With r2SCAN+rVV10, we obtain for BaAu2SiSe4 in C222_1 an average volume per atom of 27 Å³ per atom. With r2SCAN, we obtain for Li3LuCl6 in C2 a theoretical band gap of 5.9 eV. Calculations on NiRh2F9 in P321 with r2SCAN yield an average volume per atom of 12 Å³ per atom. Calculations on G-phase Mg6Ni16Ge7 with r2SCAN yield a ρ_calc of 7.08 g/cc, a formation energy with respect to competing phases of -36 meV per atom, a cohesive energy of 4.21 eV atom⁻¹ and a density of states at the Fermi level of 0.65 per eV per atom. With G0W0@r2SCAN, we obtain for SrAgP in P6_3/mmc (start: r²SCAN, carriers: electrons) a smallest principal electron effective mass (G₀W₀) of 0.08 m₀, a largest principal electron effective mass (G₀W₀) of 0.31 m₀, an assured m*_DOS,e (G₀W₀) of 0.11 m₀, an electron complexity factor (G0W0) of 1.1 and an assured electron Fermi-surface complexity factor Nv*K* at the G₀W₀ level of 0.9. With r2SCAN, we obtain for the (311) surface of Ti5O in C2/c a WF of 3.9 eV. Calculations on Al2Te5 in I4/m with r2SCAN+rVV10 yield a bulk modulus B of 23 GPa. Calculations on the ZrNiAl(20-21) surface in P-62m (ISPIN = 1) with r2SCAN yield a surface energy σ of 2.1 J/m2.